Simulation summary

At the r2SCAN+D3(BJ) level, ordered In₀.₅Al₀.₂₅Ga₀.₂₅S₀.₅Se₀.₅ (Pm, #6) shows an average electron effective mass of 0.20 mₑ.

At the LDA level, CsAuTeSe2 (C2/c) (remark: doubtful: it includes the strain energy of another functional's geometry) shows a formation energy of -0.40 eV/atom.

At the DD-PBE0 level, NaHgSe (sodium mercury selenide) (C2/m, #12) shows a calculated band gap Eg of 2.30 eV.

At the r2SCAN+rVV10 level, PbO (lead oxide) (I4/m, #87) shows a wavenumber of the lowest-lying optical phonon at the Brillouin zone centre (negative if imaginary) of 21.12 cm-1.

At the r²SCAN level, BaCuSi₂P₃ (P2₁/m, #11) shows a wavenumber of the lowest-lying optical phonon at the Brillouin zone centre (negative if imaginary) of 52.33 cm-1, a one-third of the trace of the high-frequency dielectric tensor of 9.549 and a directionally averaged long-wavelength refractive index of 3.090.

At the LDA level, Pb₂AlTaO₆ (lead aluminum tantalum oxide) (Fm-3m, #225) shows an orientationally averaged effective hole mass (harmonic average) of 0.432 mₑ.

At the rVV10 level, ZrTaSnS₆ (zirconium tantalum tin sulfide) (P3m1, #156) (at a pressure of 2 GPa) shows a wavenumber of the lowest-lying optical phonon at the Brillouin zone centre (negative if imaginary) of 29.86 cm-1.

At the GGA-PBEsol level, BiAlF6 (R-3) (at 16 GPa) shows a mean atomic volume of 10.9 Å3/atom.

At the LDA level, AgCNS (Pnnm) (-0.75% biaxial strain in the (001) plane) shows an energy difference ΔE with respect to the unstrained lattice of 0.260 meV atom⁻¹ and a mean in-plane stress σ∥ (positive = tensile) of -0.285 GPa.

According to PET-OMat-S (machine-learned potential), β1-Cu₃Al (uniaxial strain ∥ [111]: +1.5%, transverse dimensions constant) has a wavenumber of the lowest-lying optical phonon at the Brillouin zone centre (negative if imaginary) of 142.7 cm-1.

At the r²SCAN level, the La-Ag-Ga-Al compound LaAgGa₂Al (I-4m2, #119) shows a lattice parameter along the a axis of 4.306 angstrom, a c-axis length of 11.04 angstrom, a calculated density of 6.704 g/cc and a mean nearest-neighbour distance of 2.709 angstrom.

At the LAK level, CdSnTeO₆ (P312, #149) shows an average electron effective mass of 0.27 mₑ.

At the MACE-MPA-0 (machine-learned potential) level, the Ti-Ta-Al compound Ti₂TaAl (Fm-3m, #225) shows a wavenumber of the lowest-lying optical phonon at the Brillouin zone centre (negative if imaginary) of 161.4 cm-1.

At the PET-OMat-S (machine-learned potential) level, ordered ZrTa₀.₅Nb₀.₅Ge (Immm, #71) (biaxially strained by -1.5% in the (001) plane) shows an energy difference ΔE with respect to the unstrained lattice of 8.904 meV atom⁻¹ and a mean in-plane stress σ∥ (positive = tensile) of -5.089 GPa.

At the HSE level, SrAuIn₂Ge (strontium gold indium germanide) (I4mm, #107) (uniaxially strained by -0.5% along [110]) shows a calculated band gap Eg of 0.00 eV.

At the MACE-MPA-0 (machine-learned potential) level, LaCuN (lanthanum copper nitride) (P4₂/mmc, #131) shows a wavenumber of the lowest-lying optical phonon at the Brillouin zone centre (negative if imaginary) of 67.12 cm-1.

At the r2SCAN0 level, Sr₃PbS₄ (strontium lead sulfide) (Pmmm, #47) shows a calculated min. direct gap of 3.926 eV.

According to r²SCAN, the Zr-Mo-Pd compound Zr₂MoPd (Fm-3m, #225) (remark: doubtful) has an average electron speed at the Fermi level of 4.321 10⁵ m/s.

At the PET-OMat-S (machine-learned potential) level, VGeO₄ (I-4, #82) (uniaxially strained by -2% along [001]) (remark: without LO-TO splitting) shows a highest-frequency Γ mode without LO–TO splitting of 872 cm-1.

At the GGA-PBEsol level, Ti₂GaP (titanium gallium phosphide) (Cmcm, #63) (remark: without LO-TO splitting) shows a highest-frequency Γ mode without LO–TO splitting of 438 cm-1.

At the HSE level, ordered Hf₁.₅Ti₀.₅Ge (Fmm2, #42) shows an incompressibility of 141 GPa.

At the HSE level, Mg3HgTe4 (P-43m) (at 4 GPa) shows a calculated min. direct gap of 2.144 eV.

According to MACE-MPA-0 (machine-learned potential), α-Ti (P6₃/mmc, #194) (uniaxially strained by +1% along [11-20]) has a wavenumber of the lowest-lying optical phonon at the Brillouin zone centre (negative if imaginary) of 108.5 cm-1.

According to LDA, YCo₂Ge₂ (yttrium cobalt germanide) (I4/mmm, #139) (biaxially strained by -1.5% in the (001) plane) has a mean atomic volume of 14.7 Å3/atom.